Calculated properties

## WIr2In [P4/mmm], (110) surface, 16.1 Å film
HSE12 results
remark: doubtful: it includes the strain energy of another functional's geometry
surface energy σ: 2.43 J/m²

## tetragonal Mg4ScSe5 (100) surface [I4/mmm, no. 139], 3.8 Å thin film
r²SCAN results
surface energy σ: 0.68 J/m²

## tetragonal ThRh2B2C (100) surface [I4/mmm, no. 139], 7.7 Å thin film
HSE results
WF: 4.10 eV

## orthorhombic ScAuSnS2Se [Cmcm, no. 63], Pb-for-Au substitution (Pb_Au), site fraction 1/6
GGA-PBEsol results
remark: doubtful
ΔE_sub: 0.39 eV

## rhombohedral NaErO2 [R-3m, no. 166]
r²SCAN results
highest spin magnetic moment among all atomic sites: 2.953 μ_B

## Ca4Al6O13 [I-43m], S substituting for O (3-fold site), 7.69% S
HSE results
theoretical largest eigenvalue gap in the neighborhood of the Fermi level: 4.601 eV
theoretical highest occupied to lowest unoccupied eigenvalue gap: 4.601 eV

## tetragonal V2WSi2 (100) surface [P4/mbm, no. 127], 9.7 Å thin film
DFT-LDA results
WF: 4.67 eV

## tetragonal Mg2TiRh4In [P4/mmm, no. 123], Sn-for-In substitution (Sn_In), site fraction 1/4
GGA-PBEsol results
D(E) averaged from about 0.4 eV below to about 0.4 eV above EF: 0.261 states/eV per atom

## hexagonal MgCu5 [P6/mmm, no. 191]
r²SCAN results
lattice parameter a: 4.807 Å
unit cell dimension c: 4.068 Å

## trigonal PdPtSb2 (10-10) surface [P-3m1, no. 164], 7.1 Å thin film
rev-vdW-DF2 results
WF: 4.67 eV

## Ga2Al3AsSb4 [Cm], (010) surface, 6.4 Å film
GGA-PBEsol results
remark: doubtful
WF: 4.90 eV

## Zr2Ag [I4/mmm], Au substituting for Ag, 1 in 9
MACE-MPA-0 (machine-learned potential) results
ΔE_sub: -0.95 eV

## orthorhombic Nb5Si3 [Fmmm, no. 69], Mn-for-Si substitution (Mn_Si) (site 2 of 3), site fraction 1/12
HSE results
ΔE_sub: 3.11 eV

## monoclinic Cu2CdGeSTe3 (010) surface [Cm, no. 8], 4.2 Å thin film
HSE results
theoretical Eg^dir: 2.010 eV

## Ca2Ir2Al3 [C2/m], (100) surface, 9.4 Å film
PET-MAD-S 1.6 (machine-learned potential) results
surface energy σ: 1.40 J/m²

## orthorhombic CsRbMgMnF6 [Pmmm, no. 47]
r²SCAN results
remark: doubtful
orientationally averaged effective hole mass (harmonic average): 2.062 m₀

## trigonal Hf3Ta2S3Se7 [P3m1, no. 156], neutral Se vacancy defect (v_Se) (site 7 of 7), relative to the pure elements, supercell of 45 atoms
r²SCAN+D3(BJ) results
formation enthalpy: 3.96 eV

## orthorhombic CdZn2STe2 [Imm2, no. 44]
HISS+SOC results
theoretical energy gap: 1.73 eV

## Sc3NiZn2 [P4/mmm], (110) surface, 6.8 Å film
r²SCAN results
average nearest-neighbor distance ⟨dNN⟩: 2.730 Å
separation of the film's two opposite outermost atomic planes: 4.748 Å
shortest nearest-neighbor distance: 2.517 Å

## monoclinic LaRhSi2 (100) surface [P21/m, no. 11], 8.8 Å thin film
r²SCAN+SOC results
WF: 2.74 eV

## Pd3In [Pm-3m], (311) surface, 6.0 Å film
HISS results
theoretical energy gap: 0.00 eV

## triclinic La2W2O9, Ge-for-W substitution (Ge_W) (5-fold site), site fraction 1/4
DSH results
theoretical highest occupied to lowest unoccupied eigenvalue gap: 3.392 eV
total magnetization of the cell: 2 μ_B
highest spin magnetic moment among all atomic sites: 0.717 μ_B

## rhombohedral CdBr2 [R-3m, no. 166], ultrathin sheet, 3L
r²SCAN+D3(BJ) results
me*: 0.31 m₀

## La4As2TeS [Imma]
BLYP results
D(E) averaged from about 0.4 eV below to about 0.4 eV above EF: 0.442 states/eV per atom

## BaLa2Zn3 [P4/mmm], neutral Zn-on-La antisite, 24-atom cell
HISS results
D(E) averaged from about 0.4 eV below to about 0.4 eV above EF: 0.695 states/eV per atom

## monoclinic NaH2I [P21/m, no. 11]
HSE06+D3 results
theoretical Eg^dir: 5.474 eV

## triclinic Ag5In2Sn2 (010) surface [P-1, no. 2], 10.1 Å thin film
HISS results
WF: 4.11 eV

## rhombohedral FeSnPb2O6 [R3, no. 146]
rVV10 results
remark: doubtful
formation energy: -1.43 eV/atom

## monoclinic ordered InP0.5As0.5 (010) surface [Cm, no. 8], 4.2 Å thin film
HSE12 results
electron affinity: 3.25 eV

## cubic CrNi7 [Fm-3m, no. 225], Co-for-Ni substitution (Co_Ni) (next to 12 Ni), site fraction 1/28
r²SCAN+rVV10 results
D(E) averaged from about 0.4 eV below to about 0.4 eV above EF: 1.167 states/eV per atom
spin polarization ratio near the Fermi energy: -24.88 %
total magnetization of the cell: 29.1 μ_B
highest spin magnetic moment among all atomic sites: 2.688 μ_B

## orthorhombic Sr2CeO4 (100) surface [Pbam, no. 55], 12.1 Å thin film
HSE results
electron affinity: 2.54 eV

## rhombohedral IrCu3 (11-20) surface [R-3m, no. 166], 5.2 Å thin film
HSE results
WF: 4.53 eV